[HSE06] near-interface Si vacancy in HfO2/Si(001), 0.3 Å into the Si from interface 2, the lower (001) face of Si against HfO2, at a site bonded to 2 O + 2 Si (remark: one site in one model; one charge is only metastable; includes a wider rearrangement of the stack; not converged with the cell's size; this method missed its lab check): thermodynamic charge-state transition energy (0/-2) from the top of the silicon valence band = 1.31 eV, (0/-2) charge transition level below the CBM of Si = -0.18 eV, thermodynamic transition level ε(0/-2) relative to the valence band maximum of amorphous HfO2 = 4.17 eV, energy from the 0/-2 transition level up to the amorphous HfO2 CBM = 1.38 eV, thermodynamic charge-state transition energy (-1/-2) from the top of the silicon valence band = 1.31 eV, (-1/-2) charge transition level below the CBM of Si = -0.18 eV
[r2SCAN] near-interface P–H complex (P on the Si site) in Si4O5N2/Si(001), depth in Si = 3.5 Å, relative to interface 1 (remark: one site in one model; a metastable level in HSE06; its depth differs with its charge; the same calculation in HSE06 missed its lab check): thermodynamic charge-state transition energy (+2/+1) from the top of the silicon valence band = 0.44 eV